Calculated properties

Rb2KIrCl6 (I4/m); GGA-PBEsol; V/N 28.3 Å3/atom
Au2AgPdIn2 (P-4m2); HSE (remark: without LO-TO splitting); ω_max(Γ) 157 cm^-1
monoclinic S2 Se1 Te2 Zn5 (#8), -1% isotropic strain within the (001) plane; GGA-PBEsol (remark: without LO-TO splitting); ω_max(Γ) 311 cm^-1
trigonal As1 Ga4 P3 (#156), +0.5% isotropic strain within the (112̄0) plane; HSE; computed smallest direct gap 1.808 eV